crystal	space group	system	method	remark	energy relative to the rocksalt structure [meV/atom]
ScN	P-6m2	-	GGA-PBE	-	517.4
wurtzite LiF	-	-	DFT-LDA	-	47.55
YN (yttrium nitride)	P63/mmc	started as NiAs type	WC	doubtful: it includes the strain energy of another functional's geometry	363.9
ErS (erbium sulfide)	F-43m	-	PET-OMat-S (machine-learned potential)	-	422.9
alpha-GeS	-	-	vdW-DF-C09	-	-12.09
PbSe (lead selenide)	Cmcm	-	rVV10	-	54.94
RbF	Pm-3m	-	WC	doubtful: it includes the strain energy of another functional's geometry	85.03
GeSe	P63/mmc	-	SCAN	doubtful: it includes the strain energy of another functional's geometry	79.68
KBr	P63/mmc	-	PET-OMat-S (machine-learned potential)	-	41.78
VN	P4/nmm	-	GFN1-xTB (tight binding)	doubtful	0.12
HfN	P-6m2	-	GGA-PBE	doubtful: it includes the strain energy of another functional's geometry	381.6
orthorhombic GeTe	-	-	optB88-vdW	-	-3.60